DFT results

- Cd15Hg8ReS8Se16 [#1]: r2SCAN volume per atom 27.8 Å^3/atom
- Sc3Rh2Hg3 [P-62m]: r2SCAN G 39 GPa, elastic modulus 104 GPa
- HfN4Zr2 [#63]: r2SCAN+rVV10 (remark: with spin-orbit coupling) energy relative to competing phases 61 meV per atom
- CoN36W18Zn17 [#164]: r2SCAN mass per unit volume 11.70 g/cm3, energy relative to competing phases 52 meV per atom, energy of cohesion 5.20 eV atom⁻¹
- CuGaOS [P21/c]: HSE06 calculated VBM–CBM gap 1.34 eV
- BiIn7O28Si8 [#5]: r2SCANh formation enthalpy -2.50 eV atom⁻¹
- (01-18) AgGa2Li2 surface [#166]: r2SCAN work function Φ 3.62 eV
- Pt3Y7 [#186], neutral vacant yttrium site (VY), Y-rich limit: r2SCAN E_form 1.99 eV
- Mo5Nb2Ti5 [#12]: r2SCAN formation enthalpy -0.10 eV atom⁻¹
- Ge2O7Y2 [#92]: r2SCAN incompressibility 147 GPa
- O3VY [#62], neutral vacant oxygen site (Va_O), O-rich limit: r2SCAN E_form 6.17 eV
- O6SnTa2 [#15]: r2SCAN mass per unit volume 8.20 g/cm3, energy relative to competing phases -28 meV per atom, energy of cohesion 6.77 eV atom⁻¹
- Cd2Mg2SeTe3 [#115]: DD-r2SCANH with spin-orbit coupling calculated VBM–CBM gap 2.34 eV
- MgZn7Se8 [F-43m]: HSE06 calculated band gap with SOC 2.28 eV, mass per unit volume 4.91 g/cm3, energy relative to competing phases 8 meV per atom
- Ti3TaC [C2/m]: r2SCAN magnetization M 0.00 μ_B/atom
- (001) MgNi2Si2 surface [#139], sites: 2: RPA, on RPBE's structures adsorption energy of CO in the random phase approximation -0.31 eV